DFT results

Task: estimate the r2SCAN+rVV10 on rescaled rev-vdW-DF2 geometries result for As in place of one Ru atom in the top plane of the Al/Ru-terminated RuAl(110) surface (remark: the same calculation in rev-vdW-DF2 missed its lab check on pure metals; the slab may have a lower magnetic state).
Answer: As-on-Ru defect formation energy E_f (chemical potentials: gas-phase AsH3 − 3/2 H2 for As, elemental solid for Ru) -1.59 eV and impurity segregation energy, E(this site) − E(same site type 4.2 Å deep) -2.25 eV

Q: What does HSE06 (relaxed in HSE06) give for interstitial H in amorphous In-Zn oxide (In:Zn = 1:2) (Fermi level at the conduction band minimum, against ½H2) (remark: a learned potential made the glass; not checked against measurements)?
A: The standard deviation across samples of the minimum formation energy over all sites, charge +1 is 0.13 eV and the inter-sample SD of ΔEf at the energetically preferred site in the -1 charge state (only the hydride included in the -1 state) is 0.13 eV.

Q: What does r2SCAN+rVV10 give for substitutional Sr on the Hf site with a paired O vacancy at the 180° domain boundary on the (100) plane in polar Pca2₁ HfO2 (with the tetragonal pattern reversed and the polar layers in register, charge 0, defect at (0, 0, 0) and (0.25, -0.25, 0.25) of the non-polar parent's cell, 3-fold O site, one defect per 51 Å² of wall) (remark: not checked against measurements; the wall slides freely from some places)?
A: The defect binding energy at the domain wall, where positive values favor binding is 1.281 eV.

Q: What does transition-state theory on rev-vdW-DF2//r2SCAN+rVV10 give for the reaction O-H* + Ru(EtCp)2 → O-Ru(EtCp)* + EtCpH (Ru(EtCp)2 = bis(ethylcyclopentadienyl)ruthenium) at a full inhibitor layer of trimethoxy(propyl)silane (bound by Si(nPr)(OMe)3 + H* → SiC5H13O2* + CH4O; 2.3 per nm²) on hydroxylated m-ZrO2(-111), bridging OH coverage 4.5 nm⁻² (1.33 nm² periodic slab, gas held at 10 Pa) (remark: not checked against measurements; from a constrained structure, not a true saddle; the final products' energy is unknown; with estimated vibrations)?
A: The log10 of the net rate per site in s⁻¹ at 150 °C, ignoring competing reactions is -53.3, the log10 of the net rate per site in s⁻¹ at 250 °C, ignoring competing reactions is -43.4 and the log10 of the net rate per site in s⁻¹ at 350 °C, ignoring competing reactions is -36.8.

Task: estimate the DD-PBE0 result for one added water molecule (whole or as two hydroxyls) in amorphous In-Ga-Zn oxide (In:Ga:Zn = 2:3:1) (Fermi level at the conduction band minimum, against water vapour) (remark: a learned potential made the glass; not checked against measurements, and a related check on crystals missed; without dispersion).
Answer: standard deviation over sites beside voids of the formation energy (charge 0, as two hydroxyls) 0.44 eV and standard deviation over sites beside voids of the formation energy (charge 0, as a whole molecule) 0.19 eV

Task: estimate the DFT (PBEsol) result for Al- and Ta-codoped o-Hf0.5Zr0.5O2 (Pca2₁), Al at 6.25% and Ta at 6.25% of the cation sublattice ((001) film, -2% biaxial strain, Hf14Zr14Al2Ta2O64 SQS cell, single domain, axis 1 = long axis, axis 3 ∥ P (fluorite reference)) (remark: not checked against measurements).
Answer: second-order elastic constant C11 423 GPa, second-order elastic constant C22 386 GPa, second-order elastic constant C33 393 GPa, second-order elastic constant C23 148 GPa, second-order elastic constant C13 131 GPa and second-order elastic constant C12 184 GPa

Task: estimate the r2SCAN meta-GGA result for Cu migration by the interstitial mechanism in alpha-Al2O3 (R-3c) (path: the lowest for long-range travel, charge +2) (remark: the supercell may bias an open shell's anisotropy; not checked against measurements).
Answer: dE_m/dε for in-plane biaxial strain, (001) plane (ε > 0 in tension) -39 meV/%, (∂Em/∂ε)_min over orientations, uniaxial stress along [100], tension positive -49 meV/% and maximum strain derivative of the migration barrier over orientations, uniaxial stress along [100] (tensile strain positive) 5 meV/%

Q: What does RPBE + Boltzmann transport give for orthorhombic Pd2Nb (Immm) (remark: the same calculation in r2SCAN missed its lab check)?
A: The ρa(373 K), phonon-limited is 14.4 μΩ cm, the electron-phonon resistivity at 373 K along [010] is 15.1 μΩ cm, the phonon-limited electrical resistivity along c at 373 K is 29.1 μΩ cm and the phonon-limited electrical resistivity at 373 K, averaged over directions is 17.6 μΩ cm.

Q: What does LAK on r2SCAN geometries give for a hydroxyl's O at interstitial H (charge +1) in non-crystalline In–Ga–Zn oxide with [In]:[Ga]:[Zn] = 2:1:1 (remark: such values missed their lab check; a learned potential made the glass; some sites aren't minima in HSE06; some sites include a lasting rearrangement of the glass)?
A: The ¹⁷O C_Q magnitude (mean of 27 sites) is 5.35 MHz, the smallest magnitude of C_Q = e²qQ/h for ¹⁷O among 27 sites is 3.23 MHz, the maximum magnitude of the ¹⁷O quadrupolar coupling constant C_Q over 27 sites is 7.32 MHz, the standard deviation (1σ) of the magnitude of the ¹⁷O quadrupolar coupling constant C_Q over 27 sites is 1.03 MHz, the mean magnitude of the ¹⁷O quadrupolar coupling constant C_Q over the 6 sites coordinated by 2 In and 1 Zn is 5.32 MHz and the size of the quadrupole coupling C_Q of ¹⁷O (mean over the 7 sites where it's bonded to 3 In) is 6.06 MHz.

Q: What does RPBE on rescaled r2SCAN geometries give for a free-standing (11-20) nanofilm (thickness 0.44 nm) of hexagonal WC (P-6m2) ([0001] transport, 3 ML slab, 300 K) (remark: not checked against measurements; functionals differ widely on its moments)?
A: The conductance per unit width in the ballistic limit is 6.72 G₀/nm, the ballistic conductance per unit cross-sectional area is 1.18 ×10¹⁵ S/m², the per-area ballistic conductance ratio (G/A)/(G/A)_bulk is 5.17, the relative conductivity σ/σ_bulk (constant-τ approximation, same τ for both) is 4.11 and the majority-spin ballistic conductance fraction G_maj/(G_maj + G_min) is 46 %.

Task: estimate the HSE06 hybrid DFT result for Na replacing Ga in wurtzite GaN.
Answer: emission bandwidth at 300 K for electron capture by a center of charge -1 0.43 eV

Task: estimate the transition-state theory on optB88-vdW//r2SCAN+rVV10 (no better than guessing on published processes) result for the initial uptake of HfCl4 after the inhibitor HCOOH (100 Pa; a layer with a one-molecule gap in each cell wherever it stays) on clean W(110) compared with amorphous SiO2 with an OH density of 4.1 nm⁻² (under 10 Pa of precursor) (remark: r2SCAN+rVV10 missed its lab check on sticking probabilities; first steps on ideal surfaces, not a film's selectivity; one patch of a glass that a learned potential made; the slab has a lower form; this approach missed its lab check on selectivity; uptake on SiO2 may be too low; uptake on W(110) is rough).
Answer: log10 of the ratio of the uptake rate on W(110) to that on SiO2 at 150 °C 0.0

Q: What does PBEsol on r2SCAN geometries give for Ag on W's site in WN (Pm-3m) (remark: not checked against measurements)?
A: The defect formation energy of dissolved Ag, chemical potentials fixed by bulk Ag and bulk W is 4.66 eV.

Q: What does harmonic transition-state theory on RPBE//rev-vdW-DF2 give for the reaction ring-C6* → chain-C6* on Al-terminated θ-CuAl2(001) (chain-C6: a chain of bare carbon atoms, ring-C6: a ring of bare carbon atoms)?
A: The log10 of the reverse rate constant in s⁻¹ at 300 °C is -9.0.

Q: What does ωB97M-V//ωB97X-D3(BJ) give for the gas-phase protolysis Ni(CH2CHCH2)Cp + HI → NiCpI + CH3CHCH2?
A: The κ_Eck (highest-energy TS, triplet channel, 100 °C) is 1, the κ_Eck (highest-energy TS, triplet channel, 200 °C) is 1, the κ_Eck (highest-energy TS, triplet channel, 300 °C) is 1 and the κ_Eck (highest-energy TS, triplet channel, 400 °C) is 1.

Q: What does r2SCAN meta-GGA give for an O atom (bonded to 1 In and 2 Ga; 2.77 Å from the defect) at an O vacancy holding two H (charge +2; as one H on metal and a hydroxyl; the missing O was bonded to 1 In, 1 Ga and 2 Zn; nearest metals Ga at 1.9 Å, Zn at 2.1 Å, Zn at 2.5 Å, In at 2.6 Å and Ga at 3.5 Å) in a-InGaZnO4 cooled at a rate of 3 × 10¹² K/s (remark: not checked against measurements; a learned potential made the glass; includes a lasting rearrangement of the glass; without the cell's charged background, about 0.2 eV higher per unit of positive charge; with the core hole its sign may differ)?
A: The ΔEB(O 1s, initial state) with respect to the pristine-film O average is -0.07 eV and the O 1s binding energy shift without final-state effects, relative to the same atom in the absence of the defect is 0.26 eV.